First-principles data

We ran r2SCAN+rVV10 on rescaled rev-vdW-DF2 geometries on Ir substituting for one Ru atom at a depth of 2.1 Å in Al/Ru-terminated RuAl(110) (remark: the same calculation in rev-vdW-DF2 missed its lab check on pure metals; the slab may have a lower magnetic state) and found that its substitutional formation energy E_form (Ir supplied by solid iridium, Ru removed to solid ruthenium) is -0.87 eV and its segregation energy E_seg with respect to the same type of site at a depth of 4.2 Å (negative if this site is favoured) is 0.10 eV.

We ran transition-state theory on HSE06-D3(BJ)//r2SCAN+rVV10 with a ωB97M-V cluster correction on the etch step (*O)3Si(OSi(CH3)3) + H2O(g) → (*O)2Si(OH)(OSi(CH3)3) + *OH (H2O breaking the Si-O back bond) on a-SiO2 with 2.1 OSiMe3/nm² and 2.1 OH/nm² (Si site with initial Si-O bond lengths of 1.59, 1.61, 1.65 and 1.65 Å, cleavage of the 1.65 Å bond, 1.45 nm² surface cell) (remark: r2SCAN+rVV10 missed its lab check on barriers; one patch of a glass that a learned potential made; one site of one small amorphous model) and found that its log₁₀ of the barrier-crossing rate (s⁻¹ per free site) from the gas phase at 25 °C and 1 Torr is -14.4, its log₁₀ of the barrier-crossing rate (s⁻¹ per free site) from the gas phase at 250 °C and 1 Torr is -7.6, its log₁₀ of the barrier-crossing rate (s⁻¹ per free site) from the gas phase at 600 °C and 1 Torr is -3.9, its common logarithm of the rate coefficient in s⁻¹ for crossing the barrier from the adsorbed state at 25 °C is -9.2, its common logarithm of the rate coefficient in s⁻¹ for crossing the barrier from the adsorbed state at 250 °C is -0.6 and its common logarithm of the rate coefficient in s⁻¹ for crossing the barrier from the adsorbed state at 600 °C is 3.9.

When a free-standing 1.81 nm thick (112) film of NbAs [I41md, no. 109] (16-atomic-layer slab, asymmetrically terminated, topmost layer Nb, 300 K, J ∥ [1-10]) is calculated with RPBE on rescaled r2SCAN geometries (remark: not checked against measurements; functionals differ widely on its moments), the ballistic conductance per unit width is 2.52 G₀/nm, the area-specific ballistic conductance G_bal/A is 0.107 ×10¹⁵ S/m², the ratio of ballistic conductance per cross-sectional area to that of the bulk is 1.77, the conductivity ratio σ/σ_bulk assuming equal, constant relaxation times is 0.435 and the percentage of ballistic conductance carried by majority-spin electrons is 53 %.

We ran DFT (r2SCAN) on Au on Al's site in wurtzite AlN [P63mc] (net spin 2 μB at charge 0 and 1 μB at charge -1) (remark: this method missed its lab check) and found that its trap level E_t − E_v (0/-) is 1.58 eV and its trap depth E_c − E_t (0/-) is 3.33 eV.

We ran ωB97M-V//ωB97X-D3(BJ) on the gas-phase ion-pair formation e⁻ + Cr(CO)4(CNMe) → Cr(CO)3(CNMe)⁻ + CO⁺ + e⁻ (CNMe: methyl isocyanide) (remark: not checked against measurements) and found that its thermochemical threshold at 0 K is 14.65 eV.

When the reaction Ti(N(CH3)2)4* → Ti(N(CH3)2)3* + N(CH3)2* on Si-terminated C54-TiSi2(111) precovered with 5.5 I per nm² (1.82 nm² cell) is calculated with harmonic transition-state theory on r2SCAN+rVV10//rev-vdW-DF2 (remark: the same calculation in rev-vdW-DF2 missed its lab check on clean surfaces' barriers; the barrier may be too high, as the path starts above the reactants' lowest state; the layer rearranges into a higher form than its reference, and a lower one may exist; may be too fast, as any rise to the separated fragments isn't counted), the log10 of the rate constant of the forward reaction in s⁻¹ at 200 °C is 5.9, the log10 of the rate constant of the forward reaction in s⁻¹ at 300 °C is 6.6 and the log10 of the rate constant of the forward reaction in s⁻¹ at 400 °C is 7.1.

When a substitutional Mn impurity at the Hf site in HfZrO4 [Pc, no. 7] (polar orthorhombic phase, Hf and Zr in alternate (001) planes, charge -1, spin 2, about C1 symmetry, nucleus: O with 1 Mn at 1.93 Å, 1 Hf at 2.14 Å and 1 Zr at 2.19 Å, 1.93 Å from the atom with the most spin) is calculated with DD-PBE0 on HSE06 geometries, the isotropic ¹⁷O HFCC is 0.64 MHz, the ¹⁷O anisotropic HFCC A_aniso (A∥ = A_iso + 2A_aniso) is 2.30 MHz, the electric quadrupole interaction constant eQV_zz/h of O-17 is -3.70 MHz and the N↑ − N↓ in the atom's Voronoi cell is 0.009 electrons.

When a Cl atom (in Cl4W; bonded to W, and to 2 Cu of the surface) of the adsorbed product of the step WCl5 → WCl4* + Cl* on bare Cu(111) (coverage 1.14 per nm²) is calculated with PBEsol ΔSCF on r2SCAN+rVV10 geometries (remark: not checked against measurements; may be in another magnetic state; the product may have lower forms), the BE(Cl 2p3/2) + Φ(adsorbate-free surface) − BE(Cl 2p3/2, Cl bonded to H in HCl gas) is -3.89 eV.

We ran PBEsol on HSE06 geometries on a pair made of a substitutional F impurity at the O site and a substitutional B impurity at the Si site in Si2N2O [Cmc21, no. 36] (charge -1, spin 1/2, about C1 symmetry, nucleus: Si with 1 O at 1.63 Å and 3 N at 1.69 to 1.75 Å, 3.26 Å from the atom with the most spin) (remark: this charge is never the stable one) and found that its N↑ − N↓ in the atom's Voronoi cell is 0.025 electrons.

We ran harmonic transition-state theory on r2SCAN+rVV10//rev-vdW-DF2 on the reaction Rh(C2H4)2(acac)* + H* → Rh(C2H4)2* + Hacac* on Rh(111) precovered with 10.2 H per nm² (1.57 nm² cell, Hacac: acetylacetone (enol), acac: acetylacetonate) (remark: the same calculation in rev-vdW-DF2 missed its lab check on clean surfaces' barriers; only an estimate, as no saddle converged; the slab's lower magnetic state isn't used; may be too fast, as any rise to the separated fragments isn't counted) and found that its log10 of the forward rate constant in site⁻¹ s⁻¹ at 200 °C and unit coverages is 0.9, its log10 of the forward rate constant in site⁻¹ s⁻¹ at 300 °C and unit coverages is 3.5 and its log10 of the forward rate constant in site⁻¹ s⁻¹ at 400 °C and unit coverages is 5.3.

We ran HISS on As_Ga near the Al2O3/cation-terminated In0.5Ga0.5As(001) interface (0.6 Å into the In0.5Ga0.5As from interface 1, the upper cation-terminated (001) face of In0.5Ga0.5As against Al2O3, at a site bonded to 2 As + 2 O, Fermi level at the VBM of In0.5Ga0.5As, against grey As and α-Ga) (remark: one site in one model; not converged with the cell's size; a hybrid's energy for a metal is a doubtful reference; not checked against measurements) and found that its formation energy (q = +1) is 1.58 eV and its formation energy (q = 0) is 2.03 eV.

We ran DFT (r2SCAN) on a pair made of a substitutional Ti impurity at the Mg site and a substitutional N impurity at the O site in rocksalt MgO (ground-state structure at each charge state q) (remark: the supercell may bias an open shell's anisotropy; not checked against measurements) and found that its lowest principal value of the force dipole tensor at defect charge q = -1, Fermi level at the top of the valence band (positive when it dilates the crystal) is 7.4 eV, its intermediate principal value of the force dipole tensor (elastic dipole, positive for dilation of the crystal) in the -1 charge state, E_F at the valence band top is 7.8 eV and its P_1 in the -1 charge state for E_F = E_v (elastic dipole principal values ordered P_1 ≥ P_2 ≥ P_3, positive for dilatation of the crystal) is 9.7 eV.

We ran ωB97M-V/C-PCM//B3LYP-D4 on neutral Mo–O bond hydrolysis in MoO2(OH)–OMoO2OH (MoO3 cluster model) in water (without additional explicit water molecules, etchant 1 mol L⁻¹, hydrolysis route) (remark: this method missed its lab check; the metal has fewer neighbors than in many solids, so may react far more easily than its film; the metal may hold too few waters; ωB97M-V's barriers on metals are below measured ones; forms with a further bridge, which can be much lower, were left out) and found that its Gibbs free energy barrier at 25 °C (largest rise from the reactants or any preceding minimum) is 47.1 kJ mol⁻¹ and its log10 of the Eyring rate constant per bond (s⁻¹) in pure water at 25 °C is 4.5.

We ran HSE06//r2SCAN+rVV10 on the (111) surface of bixbyite Y2O3, initially bare, after O→S exchange of 6.2 per square nanometre (1.94 nm² surface cell) (remark: a rebuilt layer, which a real surface needn't reach) and found that its highest occupied energy level in the top half of the slab with respect to vacuum is -7.04 eV and its LUMO level of the upper half of the slab relative to vacuum is -3.53 eV.

When polar o-HfO2 with 6.25% of the cations replaced by La and 1.56% of the O sites left vacant as compensation (in-plane cell vectors of the polar phase's (001) plane scaled by -2% biaxial strain, own orientation of lowest energy, one special quasi-random Hf30La2O63 cell) is calculated with DFT (r2SCAN) (remark: not checked against measurements), the energy relative to the polar orthorhombic Pca2_1 film is -22.1 meV per formula unit.

We ran HSE06 on r2SCAN+rVV10 geometries on wurtzite GaN alloyed with Be and Sn at 4.17% and 4.17% of the cation sites, respectively (fully relaxed, one Ga44Be2Sn2N48 SQS, uniform switching through the layered hexagonal (P6_3/mmc) structure) (remark: not checked against measurements) and found that its energy barrier for polarization reversal is 464.2 meV per formula unit.

We ran binary-encounter-Bethe (BEB) theory on G0W0 levels//ωB97X-D3(BJ) on gaseous SnCl4(SMe2) (name: tetrachloro(dimethyl sulfide)tin) (remark: not checked against measurements) and found that its electron-impact TICS at 100 eV is 25.9 Å², its electron-impact TICS at 200 eV is 19.7 Å², its electron-impact TICS at 500 eV is 11.2 Å² and its electron-impact TICS at 1000 eV is 6.68 Å².

We ran r2SCAN ΔSCF on r2SCAN+rVV10 geometries on a C atom (bonded to H, 2 C and Zr; one of 5 alike) of intact adsorbed ZrCp(NMe2)3 on Ge(100)-p(2×2) (clean, buckled dimers) (adsorbed at a surface density of 0.78 × 10¹⁴ per cm²) (remark: not checked against measurements) and found that its initial-state part of the C 1s shift (relative to C bonded to H, 2 C and Zr in gaseous ZrCp(NMe2)3) is 2.34 eV.

We ran DFT (PBEsol) on wurtzite AlN alloyed with Be and Ti at 16.7% and 16.7% of the cation sites, respectively (fully relaxed, one Al32Be8Ti8N48 SQS, uniform switching through the layered hexagonal (P6_3/mmc) structure) (remark: not checked against measurements) and found that its energy barrier for polarization reversal is 104.2 meV per formula unit, its total energy change on polarization reversal with the dopant configuration frozen is 0.1 meV per formula unit and its ferroelectric polarization P_s along c, half of the total reversal 2P_s is 127.3 μC/cm².

We ran DFT (r2SCAN) on one additional Cl atom incorporated in an amorphous Ti35Si22N43 matrix (strongest binding site in one cell, Ti neighbor distances 2.45/2.55/2.61/2.70 Å) (remark: a most stable site has a host atom moved to another place, and a lower one may have been missed; a learned potential made the glass) and found that its wavenumber of the lowest of three localised chlorine modes in a rigid host is 198 cm^-1, its middle of the three Cl normal-mode frequencies in a rigid host is 240 cm^-1 and its highest of the three Cl vibrational frequencies with host atoms fixed is 293 cm^-1.

When interstitial H near the interface of ZrO2/SiO2 on Si(001) (0.7 Å into the amorphous SiO2 from interface 1, the upper (001) face of Si against SiO2, bonded to 2 Si at charge +1, bonded to 1 Zr at charge -1) is calculated with hybrid DFT (HSE06) (remark: one site in one model; one charge is only metastable; its rebonding leaves an atom further out short of a bond; its depth differs with its charge; this method missed its lab check), the trap energy E_T − E_V for the 0/-1 transition, referenced to the Si valence band is -0.52 eV, the E_c − E(0/-1), Si is 1.64 eV, the (0/-1) charge transition level above the VBM of amorphous SiO2 is 3.39 eV, the E_C − E_t (0/-1, a-SiO2) is 4.08 eV, the (0/-1) charge transition level above the VBM of amorphous ZrO2 is 2.57 eV and the E_C − E_t (0/-1, a-ZrO2) is 2.49 eV.

When dissolved Cd in ZrC [Fm-3m, no. 225] (rich limits from the elemental reference phases or the onset of spontaneous vacancy formation, neglecting secondary compound phases) is calculated with optB86b-vdW on r2SCAN geometries (remark: the same calculation in r2SCAN missed its lab check; this route is in doubt), the equilibrium activation energy for diffusion by the Zr vacancy mechanism, relative to its most stable site (Zr-rich limit) is 11.78 eV and the equilibrium activation energy Q for diffusion via Zr vacancies in the C-rich limit, measured from its lowest-energy site is 8.27 eV.

When an In atom (bonded to 6 O; to 5 O without the defect; 2.80 Å from the defect) at interstitial H (charge -1; as a hydroxyl; nearest metals Ga at 2.3 Å, In at 2.8 Å, In at 2.8 Å, In at 2.9 Å and Ga at 2.9 Å) in amorphous In-Ga-Zn oxide (In:Ga:Zn = 2:3:1) is calculated with DFT (r2SCAN) (remark: not checked against measurements; a learned potential made the glass; metals trap two of the electrons, and in HSE06 such forms are almost never as stable as charge +1; includes a lasting rearrangement of the glass; without the cell's charged background, about 0.2 eV higher per unit of positive charge; with the core hole its sign may differ), the In 1s binding energy shift without final-state effects, relative to the In average in the defect-free film is 0.22 eV and the change in the atom's initial-state In 1s binding energy on introducing the defect is 0.12 eV.

When a substitutional Co impurity at the Si site in 4H-SiC [P63mc, no. 186] (4H host, defect of charge +1 at the Si site having 4 C atoms between 1.89 and 1.90 Å away) is calculated with DFT (r2SCAN) (remark: such values missed their lab check; the frozen core may make Si's shifts 10 to 20% too large), the initial-state contribution to the Si 2p XPS binding-energy shift from the pristine crystal, averaged over 11 atoms 3.1 Å from the defect centre is 0.42 eV.

We ran DFT (r2SCAN) on an In atom (neighbours O at 2.09, 2.13 and 2.15 Å; H at 2.02 Å; nearest metal Zn at 2.96 Å; 1.73 Å from the defect) with the most spin in its sphere at an O vacancy with one H 2.7 Å away (charge 0; as H on metal; the missing O was bonded to 3 In; the metals nearest to the vacant site are In at 1.7 Å, Zn at 2.4 Å, In at 2.5 Å, Zn at 2.5 Å and Zn at 3.2 Å) in In-Zn-O in the amorphous phase (In:Zn at. ratio 2:1) (remark: not checked against measurements; a learned potential made the glass; the structure isn't a minimum in HSE06; it may ionize in a larger cell; this method's Ga and In couplings were 30 to 70% too small in two measured radicals; the isotropic part lacks core polarization; this form is never the stable one in HSE06) and found that its isotropic hyperfine interaction with the indium-115 nucleus is 3365 MHz, its principal value of A(¹¹⁵In) with the smallest magnitude is 3254 MHz, its ¹¹⁵In A-tensor principal value (middle by absolute value) is 3262 MHz and its ¹¹⁵In hyperfine coupling tensor principal component (largest in magnitude) is 3579 MHz.

We ran DD-PBE0 on HSE06 geometries on a substitutional Ir impurity at the Al site in alpha-Al2O3 [R-3c, no. 167] (q = +1, S = 1/2, approximately C3 symmetry) and found that its sum of Al atomic spin populations is 0.01 electrons, its sum of Ir atomic spin populations is 0.74 electrons and its sum of O atomic spin populations is 0.25 electrons.

We ran dielectric-dependent range-separated hybrid r2SCAN on the adjacent Nb_Mo–O_Se complex in free-standing monolayer 2H-MoSe2 (remark: such values missed their lab check) and found that its trap level E_t − E_v (+/0) is 0.00 eV, its trap depth E_c − E_t (+/0) is 2.44 eV, its position of the +1/0 defect transition level relative to E_vac is -5.99 eV, its trap level E_t − E_v (0/-) is 0.91 eV, its trap depth E_c − E_t (0/-) is 1.52 eV and its position of the 0/-1 defect transition level relative to E_vac is -5.07 eV.

We ran ωB97M-V/SMD//B3LYP-D4 with no outer waters on [Sn(C3H3O4)(H2O)3]⁺ in aqueous solution (distorted seesaw, singlet, ligand bound by 1 carboxyl O, protonated at carboxyl O; ligand, in any protonation state: malonate) and found that its Sn-O(carboxyl) bond order (Wiberg) is 0.39, its Sn–O_w Wiberg bond index (min) is 0.21 and its highest Wiberg bond index (WBI) between Sn and a coordinated water molecule is 0.38.

When the reaction CH3C* → CH2C* + H* on Al/Cu-terminated η2-CuAl(001) (axes b < c < a) is calculated with optB88-vdW//rev-vdW-DF2 (remark: not checked against measurements), the reaction energy with each species adsorbed separately is 0.31 eV.

We ran DLPNO-CCSD(T)/CBS//B3LYP-D4 plus ωB97M-V/SMD solvation on the aqueous reaction NH2OH + Ge(OH)3(SiH3) → Ge(OH)3(ONH2) + SiH4 (undissociated molecules at 1 mol/L in pure water, no explicit solvent) (remark: checked against only a few measurements) and found that its Gibbs free energy of reaction at 25 °C is -15.4 kJ mol⁻¹.

We ran DD-PBE0 on HSE06 geometries on a pair made of the H interstitial and a substitutional C impurity at the N site in BN [F-43m, no. 216] (charge -1, spin 1/2, about Cs symmetry, nucleus: N with 1 H at 1.04 Å and 3 B at 1.53 Å, 2.38 Å from the atom with the most spin) (remark: this charge is never the stable one) and found that its a_iso(¹⁴N) is 38.0 MHz, its nitrogen-14 anisotropic hyperfine parameter (A∥ − a)/2 is 3.55 MHz and its N↑ − N↓ in the atom's Voronoi cell is 0.059 electrons.

We ran RPBE + harmonic transition-state theory on rescaled rev-vdW-DF2 geometries and vibrations on outward migration of atomic nitrogen at the aluminum-terminated (110) surface of Al3Ti (subsurface (up to 2.15 Å deep) → surface, most stable site of each, for the weakest-bound N at 5.7 atoms/nm² (4/cell), others still adsorbed) (remark: not checked against measurements) and found that its rate constant at 200 °C expressed as log₁₀(k/s⁻¹) is 10.4, its rate constant at 300 °C expressed as log₁₀(k/s⁻¹) is 10.8 and its rate constant at 400 °C expressed as log₁₀(k/s⁻¹) is 11.1.